Computed values

Task: estimate the PBE+D3(BJ) result for a (001) film of LaC2 (about 13 Å thick, with Ge for the outermost C).
Answer: calculated energy gap 0.00 eV

Q: What does PBEsol give for Au3Ag (R-3m) (remark: doubtful)?
A: The density of states within about 0.4 eV of the Fermi energy is 0.353 states/eV per atom.